Computed values

diffusion of the B interstitial or interstitialcy along the Σ3 (112)[1-10] symmetric tilt grain boundary in diamond-cubic Si, in the 0 charge state by DD-PBE0 (remark: not checked against measurements; a filled level lies in the conduction band, so the defect's own charge may not be the cell's; its electronic state is unsure) => segregation energy relative to the same defect in bulk Si (negative = favorable) -1.16 eV